Simulation summary

According to GGA-PBEsol, platinum ditelluride (#58) has a lowest optical phonon at the zone centre (negative if imaginary) of 24.73 cm⁻¹.